According to RPBE//rev-vdW-DF2, AlCl2F adsorbed on Al/Co-terminated CoAl(110) (remark: the same calculation in rev-vdW-DF2 missed its lab check; some starts fell apart, so it may be short-lived) has an adsorption energy (negative if bound) of -1.12 eV and a formation energy (against Al(s), HCl(g), HF(g) and H2(g)) of -4.23 eV.

At the rev-vdW-DF2 level, the surface reaction CH₃CH₂CH₂_ads → CH₃CHCH₂_ads + H_ads on single-crystal Mo(110) shows a C-H distance in the transition state (breaking bond) of 1.54 Å, a magnitude of the transition state's imaginary frequency (rigid slab) of 898 cm-1, a net Bader charge on the adsorbate in the transition state of -0.67 e and a zero-point correction to the forward barrier of -0.14 eV.